{"compound": "AgInSe₂O₈", "space_group": "#12", "system": "F_O defect (site 2 of 3), 1 in 32", "method": "LDA", "net magnetic moment of the simulation cell (spin only) [μ_B]": 1, "largest local spin magnetic moment μ_spin [μ_B]": 0.416}
{"compound": "SnWO₅", "space_group": "#5", "system": "Al_Sn defect, 1 in 4", "method": "GAM", "net magnetic moment of the simulation cell (spin only) [μ_B]": 1, "largest local spin magnetic moment μ_spin [μ_B]": 0.649}
{"compound": "Cs6Fe2O5", "space_group": "Cm", "system": "Ba substituting for Cs (18-fold site), 1 in 12", "method": "r2SCAN+rVV10", "remark": "doubtful: the moment doesn't fit the electron count, so bands are partly filled on this k-mesh", "net magnetic moment of the simulation cell (spin only) [μ_B]": 0.555, "largest local spin magnetic moment μ_spin [μ_B]": 3.445}
{"compound": "HfZrS₂Se₂", "space_group": "#156", "system": "Cl_S defect (site 3 of 4), 1 in 12", "method": "r²SCAN", "remark": "doubtful: the moment doesn't fit the electron count, so bands are partly filled on this k-mesh", "net magnetic moment of the simulation cell (spin only) [μ_B]": 0.619, "largest local spin magnetic moment μ_spin [μ_B]": 0.111}
{"compound": "brownmillerite-type C2A", "system": "Pd_Ca defect, 1 in 8", "method": "r²SCAN", "net magnetic moment of the simulation cell (spin only) [μ_B]": 2, "largest local spin magnetic moment μ_spin [μ_B]": 1.303}
{"compound": "HfTiMoCo", "space_group": "#216", "system": "Fe_Co defect, 1 in 8", "method": "r²SCAN", "remark": "doubtful", "net magnetic moment of the simulation cell (spin only) [μ_B]": 3.232}
{"compound": "alpha-PbO2-type stannic oxide", "space_group": "#60", "system": "Mn_Sn defect, 12.5% Mn", "method": "LDA+U", "net magnetic moment of the simulation cell (spin only) [μ_B]": 3, "largest local spin magnetic moment μ_spin [μ_B]": 2.983}
{"compound": "Cd5ZnSTe5", "space_group": "P3m1", "system": "In substituting for Cd (site 4 of 5), 1 in 15", "method": "HSE", "remark": "doubtful", "net magnetic moment of the simulation cell (spin only) [μ_B]": 0.500, "largest local spin magnetic moment μ_spin [μ_B]": 0.160}